Calculated properties

Calculations on the point defect Cu_Zn in B4 zinc(II) oxide (net spin 2 μB at charge +1 and 1 μB at charge 0) with DD-r2SCAN (remark: such values missed their lab check) yield an effective phonon energy (charge +1, along the +1/0 configuration coordinate) of 38 meV, a relaxation energy (charge 0, from the geometry of charge +1) of 0.83 eV, a Huang Rhys factor (charge 0, from the geometry of charge +1) of 19, an effective phonon energy (charge 0, along the +1/0 configuration coordinate) of 39 meV and an emission width at 0 K (electron capture at charge +1) of 0.47 eV.

With binary-encounter-Bethe (BEB) theory on G0W0 levels//ωB97X-D3(BJ), we obtain for gaseous NH2I (name: iodoamine) (remark: not checked against measurements) a total electron-impact ionization cross section at 70 eV of 8.15 Å², a total electron-impact ionization cross section at 100 eV of 7.64 Å², a total electron-impact ionization cross section at 200 eV of 5.77 Å², a total electron-impact ionization cross section at 500 eV of 3.26 Å² and a total electron-impact ionization cross section at 1000 eV of 1.94 Å².

Calculations on a nearest-neighbor V_N–S_N pair in wurtzite aluminum nitride (charge +1, spin 1/2, about C1 symmetry, nucleus: Al with 3 N at 1.87 to 1.89 Å, 3.12 Å from the atom with the most spin) with HSE06 (remark: the isotropic part lacks core polarization) yield a principal ²⁷Al hyperfine value (smallest in size) of 143 MHz, a principal ²⁷Al hyperfine value (middle in size) of 145 MHz and a principal ²⁷Al hyperfine value (largest in size) of 184 MHz.

Calculations on Mg on Sn's site in rutile SnO2 in P42/mnm (net spin 1 μB at charge -1 and 0 μB at charge -2) with HSE06 (remark: such values missed their lab check) yield a relaxation energy (charge -1, from the geometry of charge -2) of 0.78 eV, a Huang Rhys factor (charge -1, from the geometry of charge -2) of 22, an effective phonon energy (charge -1, along the -1/-2 configuration coordinate) of 27 meV, a relaxation energy (charge -2, from the geometry of charge -1) of 1.29 eV, a Huang Rhys factor (charge -2, from the geometry of charge -1) of 34 and an effective phonon energy (charge -2, along the -1/-2 configuration coordinate) of 33 meV.

Calculations on the point defect As_i in indium gallium zinc oxide in R3m (ordered model, charge +3, no free-carrier scattering, 1e20 defects/cm³, averaged over directions) with PBEsol (partly with r2SCAN force constants) + T-matrix and Boltzmann transport (remark: the same calculation in r2SCAN missed its lab check on dopants that give free carriers; the defect's scattering is probably a little low; the real, disordered material conducts heat much less well; probably a little high, from the phonon mesh; rough, as an atom is too loosely held to be harmonic) yield a reduction of the lattice thermal conductivity at 300 K of 47 % and an added thermal resistivity at 300 K of 39 m K/kW.

With PBE0-D3(BJ)//ωB97X-D3(BJ), we obtain for the product complex of the gas-phase reaction Ru(C2H5)Cp(CO)2 + Si(OH)3(Si(OH)3) → Ru(Si(OH)3)Cp(CO)2 + Si(OH)3(CH2CH3) (singlet; second reactant: a molecular model of an oxygen vacancy, which is an Si-Si bond; surface modeled: silica) (remark: not checked against measurements) an enthalpy at 298 K relative to the separated reactants of -205.8 kJ/mol.

Calculations on Si-O scission by HF(aq) + H3O⁺(aq) in SiF3-OSn(OH)3 (Sn silicate cluster) (3 further explicit waters, etchant at 1 mol/L, its parts already together, associative path) with LC-ωPBE-D3(BJ)/SMD//B3LYP-D4 (remark: this method missed its lab check; includes the metal's uptake of water; the metal may hold too few waters; forms with a further bridge, which can be much lower, were left out) yield a Gibbs energy of the third intermediate relative to the separated reactants (adduct, 25 °C) of -66.7 kJ/mol, a Gibbs energy of the fourth transition state relative to the separated reactants (Si-O breaks and H transfer, 25 °C) of -31.7 kJ/mol and a Gibbs energy of the product complex relative to the separated reactants (25 °C) of -47.8 kJ/mol.

With PBEsol, we obtain for Zn at the Σ13(431)[-111] symmetric tilt GB in bcc Mo (0.99 solute atoms per nm²) (remark: the same calculation in r2SCAN missed its lab check) a segregation energy from its most stable site in bulk Mo (negative if bound) (most stable site) of -0.38 eV.

With ωB97M-V/SMD//B3LYP-D4, we obtain for the third transition state in the aqueous cleavage of the Al-N bond of Al(OH)2(H2O)-NHAl(OH)2(H2O) (a cluster model of AlN) by oxalic acid (3 further explicit waters, etchant at 1 mol/L, a path on which the metal first binds the new group; at this point: Al-N breaks) a Al-N Wiberg bond order (bond to the leaving group) of 0.07, an intrinsic atomic orbital charge on the central Al of 1.51 e and an intrinsic atomic orbital charge on the leaving N of -1.09 e.

With r2SCAN, we obtain for the (001) surface of CuAu in P4/mmm (L10 structure, 17.9 Å slab, relaxed in the 1×1 cell, cut between atomic planes 1.79 Å apart, with Cu outermost on one side and Au on the other, on the side cut with Au outermost, for the Cu atom 1.75 Å below the outermost atom) an outward displacement from the bulk site of 0.02 Å, a lateral displacement from the bulk site of 0.00 Å, a Bader charge of 0.38 e and a shortest Cu-Au distance of 2.667 Å.

Calculations on a single Cl atom bound to the Co/Si-terminated CoSi(100) slab already bearing 15.4 H adatoms per nm² (1.17 nm² cell) with rev-vdW-DF2 yield a net Bader charge on the adsorbate of -0.64 e, a work function change on adsorption of 0.09 eV and a highest harmonic wavenumber of the adsorbate of 245 cm-1.

With RPBE//rev-vdW-DF2, we obtain for Al(CH3CH(CH2)CH3)2 adsorbed on Al-terminated Ni2Al3(10-11) (remark: the same calculation in rev-vdW-DF2 missed its lab check) a formation energy (against Al(s), CH4(g) and H2(g)) of 6.21 eV.

Calculations on Ta on Pb's site in rock-salt PbSe in Fm-3m with HSE06 yield a distance from the Ta atom to its nearest neighbour, Se (charge +3) of 2.57 Å and a displacement of the Ta atom from the lattice site (charge +3) of 0.01 Å.

Calculations on the point defect Mn_Si in 4H-silicon carbide in P63mc (4H polytype, quasi-cubic (k) Si site, charge -1, 4 unpaired electrons, no free-carrier scattering, 1e20 defects/cm³) with HSE06 (partly with r2SCAN force constants) + T-matrix and Boltzmann transport (remark: the same calculation in r2SCAN missed its lab check on dopants that give free carriers; the defect's scattering is probably a little low; leaves out scattering by the defect's spin or reorientation; rough, as its electronic state depends on the k-points) yield a mean phonon-defect scattering rate (2 THz) of 0.76 ns⁻¹, a mean phonon-defect scattering rate (3 THz) of 4.9 ns⁻¹, a mean phonon-defect scattering rate (4 THz) of 30 ns⁻¹, a mean phonon-defect scattering rate (6 THz) of 260 ns⁻¹, a mean phonon-defect scattering rate (8 THz) of 140 ns⁻¹ and a mean phonon-defect scattering rate (12 THz) of 100 ns⁻¹.

With ωB97X-D3(BJ), we obtain for the initial complex formed between Ga(C2H5)3 and CH3CH2OH in the gas phase before protolytic cleavage to Ga(CH3CH2O)(C2H5)2 and C2H6 (singlet) a H-C distance (bond that the reaction forms) of 2.80 Å and a H-C Mayer bond order (bond that the reaction forms) of 0.00.

Calculations on the reaction Cu(acac)2* → Cu(acac)* + acac* on Al-terminated θ-CuAl2(001) (acac: acetylacetonate) with harmonic transition-state theory on RPBE//rev-vdW-DF2 (remark: the surface itself rearranges; the saddle has no imaginary mode on a rigid slab; it probably has a faster way to split; an earlier saddle may be higher) yield a log10 of the forward rate constant in s⁻¹ (200 °C) of 10.0, a log10 of the forward rate constant in s⁻¹ (300 °C) of 10.5 and a log10 of the forward rate constant in s⁻¹ (400 °C) of 10.9.

Calculations on the band of the antisymmetric Ga-N stretch of NH bonded to three Ga (2 modes per cell) at the reacting site after the step H2O(g) → OH* + H* (at two bonded surface atoms (bare Ga and bare N)) on clean GaN(10-10) (1.3 nm² cell) with rev-vdW-DF2 (remark: the product may have lower forms) yield a mean length of the stretching bonds of 1.952 Å.

With r2SCAN, we obtain for a Ga atom (bonded to 5 O; 3.27 Å from the defect) (the lower in shift of 2 such) at an O vacancy (charge 0; the missing O was bonded to 3 Ga; nearest metals Ga at 1.5 Å, Ga at 1.5 Å, Ga at 2.4 Å, Ga at 2.9 Å and Ga at 3.3 Å) in Ga-Zn-O in the amorphous phase (Ga:Zn at. ratio 5:1) (remark: not checked against measurements; a learned potential made the glass; with the core hole its sign may differ) an initial-state Ga 1s binding-energy shift (relative to its element's mean in the defect-free film) of 0.04 eV and an initial-state Ga 1s binding-energy shift (relative to the same atom without the defect) of -0.05 eV.

With harmonic transition-state theory on RPBE//rev-vdW-DF2, we obtain for the dissociation of adsorbed O2 into 2 O adatoms on Rh(211) with CH2CHCH2 preadsorbed at 2.8 nm⁻² (1.07 nm² cell) a log10 of the forward rate constant in s⁻¹ (200 °C) of 10.6, a log10 of the forward rate constant in s⁻¹ (300 °C) of 11.1 and a log10 of the forward rate constant in s⁻¹ (400 °C) of 11.4.

With HSE06 ΔSCF on r2SCAN+rVV10 geometries, we obtain for an N atom (bonded to N, and to Hf of the surface) of intact adsorbed N2 on bare monoclinic HfO2(001) (coverage 0.95 per nm²) (remark: its lab check passed, but had no case like this; the surface is metastable, as it has a lower form; less sure, as electrons probably drifted into a level that the hole pulls down) a core-level N 1s binding energy (from the vacuum level of the adsorbate-free surface, calibrated to one measured line) of 408.92 eV.

With PBE0-D3(BJ)//ωB97X-D3(BJ), we obtain for the gas-phase protolysis MoCp2Cl2 + N2H4 → Mo(NH2NH)Cp2Cl + HCl (remark: the same calculation in ωB97M-V missed its lab check on activation energies) a transition-state enthalpy at 298 K (relative to the separated reactants, singlet path, step 2 of 2) of 39.0 kJ/mol.

With r2SCAN+rVV10//rev-vdW-DF2, we obtain for the reaction iPr-amd* → CH3CH(CH2)NC(CH3)NCH(CH3)CH3* + H* on Ni/Si-terminated NiSi(010) (axes b < a < c) (iPr-amd: N,N'-diisopropylacetamidinate) (remark: the same calculation in rev-vdW-DF2 missed its lab check) an activation barrier from the adsorbed reactant of 1.00 eV.

Calculations on V_Ga near the interface of pseudomorphic Al0.25Ga0.75N on GaN(0001) (1.6 Å into the GaN from interface 2, the N face, (000-1), of GaN against Al0.25Ga0.75N, at a site bonded to 4 N, Fermi level at the VBM of GaN, against α-Ga) with HISS (remark: one site in one model; a broken-symmetry spin state; a hybrid's energy for a metal is a doubtful reference; not checked against measurements) yield a formation energy (charge +1) of 6.73 eV.

With HSE06, we obtain for a nearest-neighbor O_i–O_i pair in C-type yttrium(III) oxide (charge +1, spin 1/2, about C1 symmetry, nucleus: O with 4 Y at 2.27 to 2.32 Å, 2.68 Å from the atom with the most spin) a principal ¹⁷O hyperfine value (smallest in size) of 1.75 MHz, a principal ¹⁷O hyperfine value (middle in size) of 2.07 MHz, a principal ¹⁷O hyperfine value (largest in size) of -12.7 MHz and a core-polarization part of the isotropic ¹⁷O hyperfine coupling of 3.87 MHz.

With r2SCAN, we obtain for a Ga atom (bonded to 4 O; 3.82 Å from the defect) at an O vacancy holding one H (charge -1; as H on metal; the missing O was bonded to 1 Ga and 2 Zn; nearest metals Zn at 1.5 Å, Zn at 2.1 Å, Ga at 2.7 Å, Ga at 2.9 Å and Ga at 3.4 Å) in amorphous Ga-Zn oxide (Ga:Zn = 1:1) (remark: such values missed their lab check; a learned potential made the glass; metals trap two of the electrons) a quadrupole coupling C_Q of ⁷¹Ga of 14.4 MHz and a field-gradient asymmetry η of 0.41.

Calculations on the etch step *OH + *OH → *O + H2O(g) (H2O forming from OH and a neighbouring OH; once the site has reacted with 2 HCl) on clean monoclinic WO3(001) surface (1.08 nm² cell) with HSE06-D3(BJ)//r2SCAN+rVV10 (remark: not checked against measurements; the initial surface may have a lower form) yield a reaction energy (to the separated products) of 1.00 eV.

With r2SCAN+rVV10, we obtain for the band of the Si-N stretch of NH2 bonded to Si (2 modes per cell) on a-Si2N2O surface model with a mixed termination of NH2 at 1.7/nm², OH at 3.4/nm² and NH at 3.4/nm² (1.2 nm² cell) (remark: one small patch, and a learned potential made the glass) a mean length of the stretching bonds of 1.702 Å, a Cartesian force constant between the bond's two atoms (along the bond) of 23.8 eV/Å² and a share of the named motion in the band of 40 %.

Calculations on a bilayer of BiTeI (Te-Bi-I from the bottom) with its upper layer shifted 1/6 of the cell's long diagonal from AbC CbA stacking (sites lettered from the bottom, anions in capitals, AbC AcB is at 1/3) with r2SCAN+rVV10 (remark: not checked against measurements) yield an energy relative to AbC AcB stacking of 56.29 meV per unit cell, an interlayer spacing between the facing atomic planes of 3.774 Å and an electrostatic potential step (vacuum above minus below) of -757.7 mV.

Calculations on a nearest-neighbor N_O–La_Zr pair in zircon (ZrSiO4) (charge +1, spin 1/2, about C1 symmetry, nucleus: Zr with 8 O at 2.08 to 2.33 Å, 4.25 Å from the atom with the most spin) with PBEsol on HSE06 geometries (remark: a lower, rearranged state exists; the isotropic part lacks core polarization) yield an axial ⁹¹Zr hyperfine coupling b (A∥ = a + 2b) of -3.11 MHz.

Calculations on the BBr(CH2CH3)2 + Zn(C2H5)2 → B(CH2CH3)3 + Zn(C2H5)Br TS (ligand exchange, gas phase) (singlet path) with ωB97X-D3(BJ) yield a B-Br distance (breaking bond) of 2.02 Å, a B-Br Mayer bond order (breaking bond) of 1.01, a Zn-C distance (breaking bond) of 2.01 Å, a Zn-C Mayer bond order (breaking bond) of 0.82, a B-C distance (forming bond) of 2.45 Å and a B-C Mayer bond order (forming bond) of 0.20.

With optB86b-vdW on r2SCAN geometries, we obtain for vacancy-mediated indium diffusion in hafnium mononitride in Fm-3m (on Hf's site, paired with a vacancy of Hf) (remark: not checked against measurements) a solute-vacancy binding energy (positive if they attract) of 0.15 eV.

With HISS, we obtain for interstitial H near the interface of amorphous SiO2 on β-Ga2O3(010) (1.6 Å into the amorphous SiO2 from interface 2, bonded to 1 O at charge +1, bonded to 1 Ga at charge -1) (remark: one site in one model; a metastable level in HSE06; the H stays a proton, with its electrons on the stack's own atoms; its depth differs with its charge; the same calculation in HSE06 missed its lab check) a transition level above valence band of β-Ga2O3 (0/-1) of 3.63 eV.